Simulation summary

| Crystal | Space group | measured | Method | Enthalpy of formation [eV per atom] |
|---|---|---|---|---|
| spinel Al2ZnS4 | - | - | r²SCAN | -1.21 |
| rhombohedral Lu2Ca2O5 | R-3m | - | r2SCAN+rVV10 | -3.52 |
| CuSi4P3 | Cm | - | r²SCAN | -0.15 |
| rhombohedral Sc4Pt3PdO14 | R-3m | - | r²SCAN | -2.13 |
| orthorhombic Cd3Ba2O5 | Immm | - | r²SCAN | -1.84 |
| hexagonal Sn8In3Ir9K3 | P-6m2 | - | r2SCAN+rVV10 | -0.19 |
| tetragonal In5Pd5Ni10N3 | P4/mmm | - | r²SCAN | -0.22 |
| trigonal PtNb2S6 | P-3m1 | - | r²SCAN | -0.94 |
| cubic MoO3 | P213 | MoO3 (orthorhombic MoO3 type, Pnma): formation enthalpy -180.3 kcal/mol, or -1.955 eV/atom (298 K) | r2SCAN+U | -1.83 |
| tetragonal In2CdGeN4 | P-42m | - | r2SCAN+rVV10 | -0.09 |
| triclinic Sc2PtS4 | P-1 | - | r²SCAN | -1.56 |
| orthorhombic AlTiGe | Cmcm | - | r²SCAN | -0.45 |
| monoclinic In6Pd7IrMgLi9 | P2 | - | r2SCAN+rVV10 | -0.51 |
| hexagonal OsW2N | P-6m2 | - | GGA-PBEsol | -0.34 |
| hexagonal TiHfPt2Ba4O12 | P63mc | - | r2SCAN+rVV10 | -2.73 |
| triclinic W3Hf5O19 | P-1 | - | r²SCAN | -3.11 |
| triclinic In15PbO24 | P-1 | - | HSE | -1.57 |
| rhombohedral AlBePTe | R3m | - | r²SCAN | -0.58 |
| tetragonal TiBa3O5 | P4/mmm | - | r²SCAN | -3.15 |
| orthorhombic Y2BaTe4 | Pnma | - | HSEsol | -1.82 |
| Mg3Ta3N7 | R3 | - | HSE | -1.11 |
| tetragonal HfMgN2 | I41/amd | - | r²SCAN | -1.70 |
| triclinic TcAl15Y8N24 | P1 | - | r2SCANh | -1.55 |
| monoclinic TaCu2CsS4 | C2/m | - | HSE | -0.89 |